First-principles data

- monoclinic Pb$_{4}$CdTe$_{5}$ in C2/m, #12, pressurized to 6 GPa: HSE06 hybrid DFT calculated smallest valence-to-conduction band gap at the same k-point 1.164 eV
- full-Heusler MnCo$_{2}$Si, +2% biaxial strain parallel to (111), zero out-of-plane strain: PET-OMat-S (machine-learned potential) E$_{strained}$ − E$_{unstrained}$ 13.18 meV/atom, average of the two in-plane principal stresses (tension taken as positive) 9.079 GPa
- CuPt-ordered GaP$_{0.5}$As$_{0.5}$ in R3m, #160, pressurized to 1.5 GPa: HSE06@PBE calculated smallest valence-to-conduction band gap at the same k-point 1.899 eV; vs experiment: GaP0.5As0.5 (alloy, F-43m): smallest direct gap 2.04 eV (polycrystal, 1e+17 carriers per cm³, 300 K, electroreflectance)
- trigonal WSi$_{2}$C$_{3}$ in P3m1, #156, pressurized to 6 GPa: DFT (PBEsol) D(E) averaged from about 0.4 eV below to about 0.4 eV above E$_{F}$ 0.258 states/eV per atom
- trigonal MgCd$_{2}$S$_{3}$ in P3m1, #156: PET-OMAD-S (machine-learned potential) cell volume per atom 24.0 Å³/atom
- rhombohedral MgSnO$_{3}$ in R32, #155: DFT (PBEsol) hole eff. mass (directional harmonic avg.) 2.073 m_0
- trigonal TiMoReSe$_{6}$ in P3m1, #156: DFT-LDA net magnetization 0.00 Bohr magnetons per atom
- Sc6IrCo5 in Cmmm, +3% uniaxial strain along [001]: PBEsol+DMFT largest paramagnetic-state d-shell local moment at long times 0.265 Bohr magnetons, largest equal-time local magnetic moment of any d shell 1.420 Bohr magnetons, quasiparticle mass enhancement 1/Z 1.484